Computed values

1. Ba2GeSb4S10 (P42/mbc): Pollmann-Büttner model on r2SCAN+rVV10, with the ions' screening direct exciton binding energy including phonon screening 0.0225 eV, direct-exciton radius r$_{exc}$ including lattice polarization 16.7 Å